Simulation summary

Formula & Case & Functional & Remark & Result \\
\hline
thermal ALD of ZrAl3 on Al-terminated D023-ZrAl3(110) from ZrBr4, then Al(N(CH3)2)3, then H2 & doses: 10 Pa for 2 s then 100 Pa for 10 s then 100 Pa for 10 s, with 5 s purges & a mean-field microkinetic model on rev-vdW-DF2 (worse than guessing on published processes) & this model missed its lab check; saturation is unsure, as dense layers rebuild the surface; self-limited growth, with solid C favoured; the amount may depend on the film's assumed reach & net Al growth per cycle at 400 °C 14 atoms/nm²; net Zr growth per cycle at 400 °C 3.9 atoms/nm² \\
RuAl grown by thermal ALD on Al-terminated RuAl(100) with sequential pulses of RuH$_{2}$(PF$_{3}$)$_{4}$ and then Al(CH$_{3}$CH(CH$_{2}$)CH$_{3}$)3 & doses: 10 Pa for 2 s then 100 Pa for 10 s, with 5 s purges & a mean-field microkinetic model on optB88-vdW//rev-vdW-DF2 (worse than guessing on published processes) & this model missed its lab check; growth from the precursor alone may be false; the cycles deposit an excess of the co-reactant's metal, off the film's composition; the co-reactant alone keeps depositing its own metal; the outcome rests on a by-product's vapour pressure, which is very unsure & net Al growth per cycle at 300 °C 210000 atoms/nm²; net Ru growth per cycle at 300 °C 1.6 atoms/nm² \\
thermal ALD of NiAl on Al/Ni-terminated NiAl(110) from Ni(dmap)2, then Al(C2H5)3 & doses: 10 Pa for 2 s then 100 Pa for 10 s, with 5 s purges, dmap: 1-dimethylamino-2-propoxide & a mean-field microkinetic model on rev-vdW-DF2 (worse than guessing on published processes) & this model missed its lab check; growth from the precursor alone may be false; the model has no sink for the precursor's carbon, so any that stays limits growth; no growth of NiAl, with solid Al2O3 favoured; that may be false, as this functional puts deposition too far uphill; not yet steady; a gap in growth may be false, as a full layer can jam in the model & net Al growth per cycle at 200 °C 0.034 atoms/nm²; net Ni growth per cycle at 200 °C 0.019 atoms/nm² \\
thermal ALD of CuAl on Al/Cu-terminated η2-CuAl(001) (axes b < c < a) from [CuCl]3, then Al(CH3)3, then H2 & doses: 10 Pa for 2 s then 100 Pa for 10 s then 100 Pa for 10 s, with 5 s purges & a mean-field microkinetic model on r2SCAN+rVV10//rev-vdW-DF2 (worse than guessing on published processes) & this model missed its lab check; growth may be false or begin too cold, as the functionals may put it too far downhill; growth from the precursor alone may be false; saturation is unsure, as dense layers rebuild the surface; unlimited, CVD-like growth from an endless supply of gas, off the film's composition; the amount may depend on the film's assumed reach; the co-reactant alone keeps depositing its own metal & net Al growth per cycle at 400 °C 110 atoms/nm²; net Cu growth per cycle at 400 °C 62 atoms/nm² \\
thermal ALD of TiAl on Al-terminated γ-TiAl(110) from TiI4, then Al(CH3)3 & doses: 10 Pa for 2 s then 100 Pa for 10 s, with 5 s purges & a mean-field microkinetic model on r2SCAN+rVV10//rev-vdW-DF2 (worse than guessing on published processes) & this model missed its lab check; saturation is unsure, as dense layers rebuild the surface; the slab's lower magnetic state isn't used; no growth of TiAl, with solid C favoured; that may be false, as this functional puts deposition too far uphill; the co-reactant alone keeps depositing its own metal; not yet steady & net Al growth per cycle at 400 °C 0.47 atoms/nm² \\
thermal ALD of Ni2Al3 on Al-terminated Ni2Al3(10-11) from NiCl2, then Al(CH3)3 & doses: 10 Pa for 2 s then 100 Pa for 10 s, with 5 s purges & a mean-field microkinetic model on r2SCAN+rVV10//rev-vdW-DF2 (worse than guessing on published processes) & this model missed its lab check; growth may be false or begin too cold, as the functionals may put it too far downhill; growth from the precursor alone may be false; saturation is unsure, as dense layers rebuild the surface; self-limited growth, with solid C favoured; the amount may depend on the film's assumed reach & net Al growth per cycle at 300 °C 9.4 atoms/nm²; net Ni growth per cycle at 300 °C 6.2 atoms/nm² \\
thermal atomic layer deposition of Al$_{3}$Ta on the aluminum-terminated (110) surface of Al$_{3}$Ta from Ta(N(CH$_{3}$)$_{2}$)5 followed by Al(C$_{2}$H$_{5}$)$_{3}$ & doses: 10 Pa for 2 s then 100 Pa for 10 s, with 5 s purges & a mean-field microkinetic model on rev-vdW-DF2 (worse than guessing on published processes) & this model missed its lab check; the model has no sink for the precursor's carbon, so any that stays limits growth; the cycles deposit an excess of the co-reactant's metal, with solid AlN favoured; the co-reactant alone keeps depositing its own metal & net Al growth per cycle at 200 °C 25 atoms/nm²; net Ta growth per cycle at 200 °C 0.0092 atoms/nm² \\
thermal ALD recipe for CoAl that alternates CoH(PF$_{3}$)$_{4}$ (first) and AlH$_{3}$(N(CH$_{3}$)$_{3}$) (second) on (110)-oriented, Al/Co-terminated CoAl & doses: 10 Pa for 2 s then 100 Pa for 10 s, with 5 s purges & a mean-field microkinetic model on r2SCAN+rVV10//rev-vdW-DF2 (worse than guessing on published processes) & this model missed its lab check; growth from the precursor alone may be false; the slab's lower magnetic state isn't used; the cycles deposit an excess of the co-reactant's metal, with solid AlN favoured; the co-reactant alone keeps depositing its own metal; not yet steady & net Al growth per cycle at 200 °C 2.9e+06 atoms/nm²; net Co growth per cycle at 200 °C 0.00 atoms/nm² \\
thermal ALD of CuAl2 on Al/Cu-terminated θ-CuAl2(101) from Cu(hfac)(vtms), then Al(CH3)3, then H2 & doses: 10 Pa for 2 s then 100 Pa for 10 s then 100 Pa for 10 s, with 5 s purges, hfac: hexafluoroacetylacetonate, vtms: vinyltrimethylsilane, SiC5H12 & a mean-field microkinetic model on r2SCAN+rVV10//rev-vdW-DF2 (worse than guessing on published processes) & this model missed its lab check; the precursor already loosens a ligand as it lands; the model has no sink for the precursor's carbon, so any that stays limits growth; saturation is unsure, as dense layers rebuild the surface; no growth of CuAl2, with solid Al2O3 favoured; that may be false, as this functional puts deposition too far uphill; the co-reactant alone keeps depositing its own metal & net Al growth per cycle at 300 °C 0.72 atoms/nm²; net Cu growth per cycle at 300 °C 0.12 atoms/nm² \\
thermal ALD of IrAl on Al/Ir-terminated IrAl(110) from Ir(EtCp)(cod), then Al(CH3CH(CH2)CH3)3 & doses: 10 Pa for 2 s then 100 Pa for 10 s, with 5 s purges, cod: 1,5-cyclooctadiene & a mean-field microkinetic model on r2SCAN+rVV10//rev-vdW-DF2 (worse than guessing on published processes) & this model missed its lab check; the model has no sink for the precursor's carbon, so any that stays limits growth; no growth of IrAl; that may be false, as this functional puts deposition too far uphill & net Al growth per cycle at 100 °C 0.00 atoms/nm²; net Ir growth per cycle at 100 °C 0.00 atoms/nm² \\